Simulation summary

| Formula | Space group | Case | Theory | Remark | Result |
|---|---|---|---|---|---|
| Au5 Sn1 | No. 155 | indium atom occupying a tin lattice site, 1/4 substitution | r2SCAN+rVV10 | doubtful | substitution energy -0.44 eV |
| Au3Bi5Sb | P31m | (10-10) surface, 17.6 Å film | vdW-DF-cx | doubtful: it includes the strain energy of another functional's geometry | surface energy 0.72 J/m² |
| C2 Hf5 N4 V1 | No. 156 | neutral missing carbon atom (next to 3 Hf and 3 V), 48-atom supercell, elemental reference states | PBEsol | - | defect formation energy 0.97 eV |
| Au1 Ba1 Pd2(10-10) slab | No. 166 | film 8.0 angstroms in thickness | HSE06 | - | work function 3.51 eV |
| WCrB | Immm | - | BLYP | doubtful: it includes the strain energy of another functional's geometry | energy of formation -0.20 eV per atom |
| ordered Mg$_{0.5}$Hg$_{0.5}$S | No. 33 | - | SevenNet-0 (machine-learned potential) | - | volume 25.1 Å³ per atom |
| Mg3 N1 Zn1 | No. 221 | - | HSE06 | - | energy of formation -0.29 eV per atom |
| hexagonal ZrO | P-62m | - | HSE03+SOC | - | density of states within about 0.4 eV of the Fermi level 0.034 states/eV per atom |
| Co5 Fe1 Ni12(010) slab | No. 65 | film 10.5 angstroms in thickness | PBEsol | - | work function 4.84 eV |
| La2Cu3Ga4Al | P-4m2 | Y substituting for La, 1 in 8 | BEEF-vdW | - | density of states within about 0.4 eV of the Fermi level 0.468 states/eV per atom |
| Ag1 La1 Mg1 Si2 | No. 119 | neutral missing silver atom, 25-atom supercell, elemental reference states | HSE06 | doubtful: it includes the strain energy of another functional's geometry | defect formation energy 1.22 eV |
| wurtzite BP | P63mc | Cr substituting for B, 1 in 36 | HLE17 | - | net spin moment of the cell 3 μB; largest spin moment on one atom 3.166 μB |
| In3 Pt12 Rh1 | No. 123 | neutral missing platinum atom (site 3 of 5), 32-atom supercell, elemental reference states | PBEsol | - | defect formation energy 1.18 eV |
| Ge1 Mn3(10-11) slab | No. 194 | film 9.0 angstroms in thickness | HSE06 | doubtful | work function 3.95 eV |
| Au1 Mo1 Ti2(110) slab | No. 225 | film 6.7 angstroms in thickness | r2SCAN | - | density of states within about 0.2 eV of the Fermi level 0.937 states/eV per atom |
| Al1 Mn1(101) slab | No. 123 | film 6.4 angstroms in thickness | PBEsol | - | surface energy 2.03 J/m² |